At the HISS level, the (100) surface of SrLa2S2F4 [I4/mmm, no. 139] (4.0-Å-thick slab) shows an electron affinity (EA) of 1.74 eV. According to vdW-DF2, the (100) surface of ordered CuIn0.5Al0.5Se2 [I-42m, no. 121] (8.5-Å-thick slab) has an electron affinity (EA) of 4.56 eV. At the DFT-HSE06 level, the (010) surface of ordered Ga0.75Al0.25As0.5Sb0.5 [Cm, no. 8] (8.4-Å-thick slab) shows an electron affinity (EA) of 3.77 eV. According to mBEEF, a sheet of CdI2 [P-3m1, no. 164] (N = 2 layers) has an electron affinity (EA) of 3.97 eV. According to r2SCAN+D3(BJ), a sheet of HfSnS4 [Pmc21] (2 layers) has an electron affinity (EA) of 6.21 eV. At the DFT-r2SCAN level, the (10-10) surface of ordered Sn0.25Si0.25Ge0.5 [P-3m1, no. 164] (H-capped slab of thickness 14.3 Å) shows an electron affinity (EA) of 3.99 eV. According to DFT-r2SCAN, the (001) surface of YAgS2 [C2/m, no. 12] (12.2-Å-thick slab) has an electron affinity (EA) of 4.29 eV. According to DFT-r2SCAN, the (100) surface of orthorhombic perovskite YInO3 (11.6-Å-thick slab) has an electron affinity (EA) of 3.59 eV. According to DFT-HSE06, the (100) surface of Al5P2Sb3 [Imm2] (6.2 Å film) has an electron affinity (EA) of 4.83 eV. At the DFT-PBEsol level, the (11-20) surface of RbMgSbBr6 [P312] (7.1 Å film) shows an electron affinity (EA) of 3.84 eV. According to HSEsol, the (001) surface of CsZnBr3 [C2/m, no. 12] (5.8-Å-thick slab) has an electron affinity (EA) of 1.91 eV. At the DFT-HSE06 level, W at the Mn position in a sheet of MgMn2O8 (1 out of 6) (remark: doubtful) shows an electron affinity (EA) of 8.01 eV. According to DFT-PBEsol, the (100) surface of Al6PAs5 [C2] (17.9 Å film) has an electron affinity (EA) of 4.54 eV. According to r2SCAN+D3(BJ)-ATM, the (10-10) surface of CaLa2ZrO6 [R-3, no. 148] (3.4-Å-thick slab) has an electron affinity (EA) of 1.38 eV. According to DFT-HSE06, the (100) surface of InGa4AsSb4 [Imm2] (6.5 Å film) has an electron affinity (EA) of 4.42 eV. According to r2SCAN+SOC, the (001) surface of LiTlHgTe2 [C2/m, no. 12] (9.1-Å-thick slab) has an electron affinity (EA) of 3.52 eV.